Calculated properties

cubic NbTaNa2O6 (Fm-3m, #225)
functional: GGA-PBE
Poisson's ratio νH in the Hill approximation: 0.260
longitudinal wave velocity of the polycrystalline aggregate: 7.773 km s⁻¹
transverse elastic wave velocity in the polycrystal: 4.428 km s⁻¹
θD from the mean sound velocity: 630.0 K

half-Heusler lithium zinc arsenide (F-43m, #216)
functional: PBE+D3(BJ)
Poisson's ratio νH in the Hill approximation: 0.201
longitudinal wave velocity of the polycrystalline aggregate: 5.011 km s⁻¹
transverse elastic wave velocity in the polycrystal: 3.065 km s⁻¹
θD from the mean sound velocity: 392.8 K

zinc-blende BP (F-43m)
functional: AM05
Poisson's ratio νH in the Hill approximation: 0.131
Vickers hardness (empirical model): 24.66 GPa
longitudinal wave velocity of the polycrystalline aggregate: 11.33 km s⁻¹
transverse elastic wave velocity in the polycrystal: 7.380 km s⁻¹
θD from the mean sound velocity: 1065 K
experimental value: Poisson's ratio = 0.19, microindentation hardness = 37 GPa (sphalerite, low-temperature form), Debye temperature = 985 K

cubic rubidium cadmium trichloride, in the CsCdCl3 lattice
functional: r2SCAN+rVV10
Poisson's ratio νH in the Hill approximation: 0.301
longitudinal wave velocity of the polycrystalline aggregate: 3.950 km s⁻¹
transverse elastic wave velocity in the polycrystal: 2.106 km s⁻¹
θD from the mean sound velocity: 229.3 K